Calculated properties

gas-phase dissociative attachment (e + SiCl3(OSiH3) → SiH3O⁻ + SiCl3) / CCSD(T)//ωB97X-D3(BJ) (remark: not checked against measurements) / 0 K thermochemical threshold energy: 2.64 eV
gas-phase dissociative electron attachment e⁻ + Ti(NCO)(OMe)3 → Ti(OMe)3⁻ + NCO / ωB97M-V//ωB97X-D3(BJ) (remark: not checked against measurements) / 0 K thermochemical threshold energy: 4.15 eV
gas-phase dissociative electron attachment e⁻ + Zr(OtBu)3 → Zr(OtBu)2⁻ + OtBu / r²SCAN-D4//ωB97X-D3(BJ) (remark: not checked against measurements) / 0 K thermochemical threshold energy: 4.64 eV
e + TaI5 → I + TaI4+ + 2e (dissociative ionization, gas phase) / r²SCAN-D4//ωB97X-D3(BJ) (remark: not checked against measurements) / 0 K thermochemical threshold energy: 8.53 eV
dissociative electron ionisation of isolated Ga(GeH3)Cl2 (products: GaCl2, GeH3⁺, 2 e⁻) / CCSD(T)//ωB97X-D3(BJ) (remark: not checked against measurements) / 0 K thermochemical threshold energy: 10.86 eV
e + HfF4(OH2) → F + HfF3(OH2)+ + 2e (dissociative ionization, gas phase) / ωB97M-V//ωB97X-D3(BJ) (remark: not checked against measurements) / 0 K thermochemical threshold energy: 13.12 eV
gas-phase DEA reaction CBrI2 + e⁻ → CI2⁻ + Br / B2GP-PLYP-D3(BJ)//ωB97X-D3(BJ) (remark: not checked against measurements) / 0 K thermochemical threshold energy: 0.31 eV
gas-phase ion-pair formation e⁻ + nBuSH → CH3CH2CH2CHSH⁺ + H⁻ + e⁻, parent molecule: 1-butanethiol / CCSD(T)//ωB97X-D3(BJ) (remark: not checked against measurements) / 0 K thermochemical threshold energy: 9.98 eV
gas-phase dissociative electron attachment e⁻ + ZnEt(tBu) → ZnEt + tBu⁻ / r²SCAN-D4//ωB97X-D3(BJ) (remark: not checked against measurements) / 0 K thermochemical threshold energy: 2.44 eV
the gas-phase dissociative electron attachment e⁻ + GaCl2I → GaCl2⁻ + I / B2GP-PLYP-D3(BJ)//ωB97X-D3(BJ) (remark: not checked against measurements) / 0 K thermochemical threshold energy: -0.08 eV
gas-phase dissociative ionization e⁻ + PdCp(allyl) → PdCp⁺ + allyl + 2 e⁻ / ωB97M-V//ωB97X-D3(BJ) (remark: not checked against measurements) / 0 K thermochemical threshold energy: 9.77 eV
gas-phase ion-pair formation e⁻ + AlMe(nPr) → Al(nPr)⁺ + CH3⁻ + e⁻ / CCSD(T)//ωB97X-D3(BJ) (remark: not checked against measurements) / 0 K thermochemical threshold energy: 9.25 eV